Computed values

Crystal, Symmetry, Case, Theory, Average strain perpendicular to the loading direction [%]
In4GaAlN6, P3m1, +2% uniaxial deformation along [11-20], LDA, -0.595